DFT results

When Na3GdCl6 [R-3] is calculated with HSE06 hybrid DFT, the calculated band gap is 6.52 eV.

When MgInAlS4 [I-4] is calculated with AFQMC on cohesion (against r2SCAN+rVV10), the auxiliary-field quantum Monte Carlo correction to the cohesive energy is -0.05 eV per atom.